Al₂Sc in Fd3̄m, no. 227, Al vacancy (VAl) / r2SCAN meta-GGA / relaxation volume V_rel calculated with a supercell of 96 lattice sites -4.5 Å³
CSi in P6₃mc, no. 186, recoil event initiated on the carbon sublattice, 4H polytype, PKA on one of the inequivalent sites with 4 Si nearest neighbors, 192-atom supercell at 0 K, recoil toward a bonded neighbor about 3° off that bond axis, 3° from the closest bond direction, 68° from the c axis, impact parameter 0.1 Å with the Si atom 1.9 Å ahead / r²SCAN molecular dynamics (remark: not checked against measurements) / stored energy of the relaxed damage for a recoil energy of 42.8 eV 15.73 eV
the first transition state in the aqueous cleavage of the Si-Ge bond of SiH2F-GeH3 (a cluster model of SiGe) by water, 3 further explicit waters, in pure water, associative path; at this point: Si-O forms and 2 H transfers / ωB97M-V/SMD//B3LYP-D4 / Si-Ge WBO (bond to leaving group) 0.93 / charge of the central Si in Knizia's intrinsic atomic orbital scheme 0.97 e / IAO charge on the leaving Ge 0.14 e / Wiberg index of the developing Si···O bond 0.45
Au_4/GaAs(110) (clean surface), lowest-energy geometry found, no chemical reaction with the support / GGA-PBEsol (remark: the same calculation in r2SCAN+rVV10 missed its lab check; the flat form isn't level) / energy gain per atom on clustering of isolated adatoms (positive if clustering is favorable) 0.56 eV / adatom detachment energy (one atom, final state an isolated adatom) 0.39 eV / energy per metal atom referenced to the bulk phase of the metal 0.67 eV / energy released per atom on forming the adsorbed cluster from free gas-phase atoms (positive if exothermic) 3.06 eV / E_2 + E_2 − EN (adsorbed clusters, N the total number of atoms) 0.04 eV
single F-for-O substitution in an amorphous InGaZnO₄ model obtained by cooling at 270 K ps⁻¹ / HSE06 (relaxed in HSE06) (remark: a learned potential made the glass; not checked against measurements; some of its traps are shallow in r2SCAN, and may ionise in a larger cell) / std. dev. of the charge-state transition level ε(+1/-1) over sites 0.26 eV
reaction of MoO₂Br₂ with SiHCl₃ to form MoO₂(SiCl₃)Br and HBr in the gas phase / r²SCAN-D4//ωB97X-D3(BJ) (remark: not checked against measurements; a species has a lower, rearranged form) / molar reaction enthalpy ΔrH at T = 298 K 129.7 kJ/mol
wurtzite AlN containing 4.17 at.% boron relative to total cations, (0001) thin film under -1% biaxial strain, one quasirandom Al₄₆B₂N₄₈ supercell / r²SCAN+rVV10 (remark: this method missed its lab check) / thickness-mode electromechanical coupling coefficient kt² 4.6 %
substitutional N_O defect at the (010) 180° domain wall of Pca2_1 HfO₂, with the tetragonal pattern kept and the polar layers in register, at -1% biaxial strain across the polar axis, charge -1, defect at (0.25, 0.75, 0.25) of the non-polar parent's cell, 3-fold O site, one defect per 53 Å² of wall, wall moving with oxygen staying in its cation tetrahedron / PBEsol on r²SCAN+rVV10 geometries (remark: not checked against measurements) / barrier to domain-wall motion in the defect-free reference, same wall area 0.182 eV
free-standing single layer of SnO with one Sn atom missing / r²SCAN+rVV10+SOC (remark: such values missed their lab check) / ε(1+/0) − Ev 0.04 eV / Ec − ε(1+/0) 3.37 eV / Fermi-level position of the +1/0 charge-state transition, with the vacuum level as zero -5.82 eV / ε(0/1-) − Ev 0.94 eV / Ec − ε(0/1-) 2.47 eV / Fermi-level position of the 0/-1 charge-state transition, with the vacuum level as zero -4.92 eV
bare W(110) surface, ordered monolayer of the phosphonic acid C4H11O3P (R-PO(OH)2 → RPO3* + H2, R = butyl), packing density 4.72 molecules/nm², 1 per supercell / optB88-vdW on rev-vdW-DF2 geometries (remark: this kind of calculation missed its lab check; such changes were mostly too negative; noisy by about 0.05 eV) / work function shift relative to the uncoated surface -1.68 eV
elementary step Ru(C₂H₅)Cl₃* + * → Ru(C₂H₄)Cl₃* + H* on RuAl(100) with Al termination / RPBE//rev-vdW-DF2 (remark: this method puts whole depositions too far uphill; the program warned about an electronic state) / reaction energy for separately adsorbed reactants and products -0.10 eV
In adatom on a free-standing 1H-WSe₂ monolayer with a V_Se2 column vacancy (top and bottom Se of the same column missing), adatom at its adsorption site, supercell with 79 sheet atoms / HSE06+rVV10 on r²SCAN+rVV10 geometries / highest occupied molecular orbital (HOMO) energy with respect to the vacuum on the atom's side of the sheet -4.85 eV / lowest unoccupied eigenvalue aligned to the electrostatic vacuum potential on the atom's side -4.03 eV
amorphous HfF4, reaction Hf(PMe3)* + 4 F* → Hf vacancy + HfF4(PMe3)(g) at a top Hf atom (originally bonded to 6 F), 1.39 nm² cell / r²SCAN+rVV10 (remark: not checked against measurements; one site of one small amorphous model) / energy change on desorption of the etch product 3.63 eV
amorphous 2:1:3 indium-gallium-zinc oxide, O atom (bonded to 2 In and 2 Zn at 1.91 to 2.36 Å), melt-quench model no. 1, without defects / LAK on r²SCAN geometries (remark: such values missed their lab check; a learned potential made the glass; the sign means little, as η is near 1) / ¹⁷O quadrupolar coupling constant C_Q -1.90 MHz
near-interfacial V_O in an amorphous HfO₂/In₃GaZn₂O₈ bilayer, both layers amorphous, 6.3 Å into the amorphous In3GaZn2O8 from interface 2, total charge 0, reaction: the O vacancy + H2 → 2 H on its cations / HSE06 hybrid DFT (remark: one path at one site in one model; may include a change elsewhere in the stack; not checked against measurements) / forward energy barrier 0.72 eV / energy of the transition state relative to the final state 1.08 eV / reaction energy (negative = exothermic) -0.36 eV
SiHCl3 adsorbed on Si(100)-(2×1), with one H on each dimer atom, coverage 0.85 per nm², intact / HSE06-D3//r²SCAN+rVV10 (remark: not checked against measurements) / adsorption energy (negative if bound) -0.46 eV